r²SCAN predicts that Na3LiS4 [C222, #21] has an energy of mixing from LiS and NaS in the I4/mmm structure of 12.41 meV/atom.